Computed values

compound & system & theory & remark & result \\
\hline
hexagonal La2O3 & C replacing O (CO), most favourable atomic arrangement for each defect charge & HSE06 hybrid DFT & not checked against measurements & relaxation volume of the defect with charge -2, electron chemical potential at the VBM 12.7 Å³; relaxation volume ΔV_rel of the -2 charge state, Fermi energy at the conduction band edge 11.0 Å³; sensitivity of the defect formation energy to biaxial tensile strain in the (001) plane, charge state -2, electron chemical potential at the VBM -87 meV/%; slope of defect formation energy vs. tensile strain, uniaxial stress along [100], charge -2, Fermi level at the valence band edge -15 meV/% \\
pseudomorphic Rh film on Ir(100) & 3 ML & r2SCAN+rVV10 & - & WF 5.20 eV; shortest distance between the first layer and substrate Ir atoms 2.70 angstrom; Bader partial charge per atom in the first layer 0.03 e; layer-resolved Hirshfeld spin moment per atom of the top layer, absolute value 0.00 μ_B; top-layer εd relative to EF -1.78 eV \\
B-doped wurtzite AlN with B on 16.7% of cation sites & (0001) growth plane, -1% biaxial strain, one quasi-random Al40B8N48 simulation cell, free of domain walls & r2SCAN+rVV10 & not checked against measurements & second-order elastic constant C11 463 GPa; second-order elastic constant C12 164 GPa; second-order elastic constant C13 122 GPa; second-order elastic constant C33 417 GPa; second-order elastic constant C44 130 GPa \\
Co(CH2CHCH2)(CO)3 + SiH2Cl2 → CoCl(CO)3 + SiH2ClCH2CHCH2 (gas-phase ligand exchange) & - & transition-state theory with Eckart tunneling on PW6B95-D3(BJ)//ωB97X-D3(BJ) & not checked against measurements; needs a change of spin, so may be far slower & log10(k∞/cm³ molecule⁻¹ s⁻¹) at 100 °C on the triplet surface -28.3; log10(k∞/cm³ molecule⁻¹ s⁻¹) at 200 °C on the triplet surface -25.1; log10(k∞/cm³ molecule⁻¹ s⁻¹) at 300 °C on the triplet surface -23.0; log10(k∞/cm³ molecule⁻¹ s⁻¹) at 400 °C on the triplet surface -21.5 \\